Computed values

Q: What does r2SCAN give for BaZnClF3 [Cmc21]?
A: The net magnetic moment μ is 0.00 μ_B/atom.

Q: What does r2SCAN+rVV10 give for Ga2Al4Sb3As3 [C2, No. 5]?
A: The density is 4.53 g/cm3, the energy relative to the most stable decomposition products is 36 meV per atom and the cohesive energy Ec is 3.59 eV per atom.